compound & symmetry & case & method & remark & formation energy [eV] \\
\hline
Au$_2$Ag intermetallic & Pnma, no. 62 & neutral gold-on-silver antisite defect (Au$_{\mathrm{Ag}}$), 24-atom cell, Au-rich & r²SCAN+SOC & doubtful: it includes the strain energy of another functional's geometry & -0.05 \\
SrCa2Mg9 & R-3m & neutral Mg vacancy (site 3 of 3), 48-atom cell, from the pure elements & SG4 & doubtful: it includes the strain energy of another functional's geometry & 0.97 \\
La$_6$CO$_5$ & C2/m, no. 12 & neutral oxygen interstitial (O$_{\mathrm{i}}$), 36-atom cell, from the pure elements & SevenNet-0 (machine-learned potential) & - & -4.37 \\
IrB$_3$ (iridium boride) & P$\bar{6}$m2, no. 187 & neutral boron monovacancy (V$_{\mathrm{B}}$) (6-fold site), 72-atom cell, Ir-rich & GAM & doubtful & 1.35 \\
AgAlSnTe$_4$ (silver aluminum tin telluride) & I$\bar{4}$, no. 82 & neutral silver-on-aluminum antisite defect (Ag$_{\mathrm{Al}}$), 35-atom cell, from the pure elements & SevenNet-0 (machine-learned potential) & - & 1.48 \\
Al$_3$As$_2$Sb & Pm, no. 6 & neutral arsenic monovacancy (V$_{\mathrm{As}}$) (site 4 of 4), 48-atom cell, from the pure elements & PET-OMat-S (machine-learned potential) & - & 3.73 \\
GaAl3N4 & Cc & neutral N vacancy (site 4 of 4), 32-atom cell, from the pure elements & PET-OMat-S (machine-learned potential) & - & 3.95 \\
V$_3$Mo$_5$N$_8$ (vanadium molybdenum nitride) & P2/m, no. 10 & neutral nitrogen monovacancy (v$_{\mathrm{N}}$) (site 3 of 4), 32-atom cell, from the pure elements & HSE06 hybrid DFT & doubtful: it includes the strain energy of another functional's geometry & 2.53 \\
Bi$_3$AsSe$_2$ & C2/c, no. 15 & neutral bismuth monovacancy (V$_{\mathrm{Bi}}$) (site 2 of 2), 36-atom cell, from the pure elements & DFT (PBEsol) & - & -0.06 \\
CdHg5Te6 & P3m1 & neutral Te vacancy (site 5 of 6), 36-atom cell, from the pure elements & r²SCAN+SOC & doubtful: it includes the strain energy of another functional's geometry & 1.61 \\
SrCa2TeO6 & R-3 & neutral Sr-on-Ca antisite, 40-atom cell, from the pure elements & r²SCAN-L & doubtful: it includes the strain energy of another functional's geometry & 0.09 \\
WRhPt$_{14}$ intermetallic & P4/mmm, no. 123 & neutral tungsten-on-platinum antisite defect (W$_{\mathrm{Pt}}$) (site 2 of 5), 32-atom cell, from the pure elements & PET-OMAD-S (machine-learned potential) & - & -0.34 \\
TaTi$_5$C$_4$Si$_2$ & P$\bar{3}$m1, no. 164 & neutral titanium monovacancy (V$_{\mathrm{Ti}}$) (site 3 of 3), 48-atom cell, from the pure elements & PET-MAD-S 1.6 (machine-learned potential) & - & 7.26 \\
SnSi7Ge8 & P-42m & neutral Si vacancy (site 1 of 4), 32-atom cell, from the pure elements & DFT (PBEsol) & - & 2.22 \\
Ba$_4$Ag$_2$Ga intermetallic & R$\bar{3}$m, no. 166 & neutral barium monovacancy (V$_{\mathrm{Ba}}$) (13-fold site), 28-atom cell, from the pure elements & r²SCAN+SOC & doubtful: it includes the strain energy of another functional's geometry & 1.84 \\
CaAu$_2$Zn$_5$ intermetallic & Immm, no. 71 & neutral nitrogen in an interstitial position (N$_{\mathrm{i}}$), 24-atom cell, from the pure elements & r2SCAN meta-GGA & doubtful & 0.60 \\